Computed values

| Formula | Space group | System | Theory | Remark | Result |
|---|---|---|---|---|---|
| AuGdOSe | #129 | - | DFT (PBEsol) | - | calculated density 10.44 g/cm³; average nearest-neighbor distance ⟨d$_{NN}$⟩ 2.529 angstrom; unit cell dimension a 3.929 angstrom; lattice parameter c 9.263 angstrom; ⟨d⟩ from the Au site to its 8 NNs 2.786 angstrom |
| Ga$_4$Ca$_5$Ge | #123 | - | DFT (PBEsol) | - | formation enthalpy -0.5 eV/atom |
| Rh7Zn | Fm-3m | - | v2-sregTM | doubtful | DOS within ~0.2 eV of E$_F$ 1.165 states/eV per atom |
| GaAg$_2$Au$_2$ | #127 | -1% uniaxial deformation along [110] | MACE-MPA-0 (machine-learned potential) | - | elastic strain energy 0.401 meV/atom; uniaxial tensile stress (negative in compression) -0.670 GPa |
| MnGa2 | P4/mmm | - | PET-OMat-S (machine-learned potential) | - | formation enthalpy -0.2 eV/atom |
| ScGaIn$_4$As$_6$ | #25 | - | hybrid DFT (HSE06) | - | calculated bandgap 1.0 eV |
| AgRh$_3$La$_2$ | #166 | - | PET-MAD-S 1.6 (machine-learned potential) | - | incompressibility 115 GPa |
| CoRu$_3$MoTi$_3$ | #99 | - | DFT (r2SCAN) | - | net magnetization 0.3 Bohr magnetons per atom |
| Al$_3$Ru$_4$Nb | #65 | -0.8% isotropic strain within the (100) plane | HISS | - | DOS within ~0.2 eV of E$_F$ 0.206 states/eV per atom |
| TiMgN$_2$ | #166 | - | SevenNet-0 (machine-learned potential) | - | formation enthalpy -1.4 eV/atom |
| AgBaPO$_4$ | #113 | - | B3LYP | doubtful: it includes the strain energy of another functional's geometry | E − E(I$\bar{4}$ ordering) 62.87 meV/atom |
| AlAu$_3$Sr$_2$Ge$_4$ | #115 | uniaxial ε_[001] = +1.6%, ε$_⊥$ = 0 | DFT (r2SCAN) | - | DOS within ~0.2 eV of E$_F$ 0.290 states/eV per atom |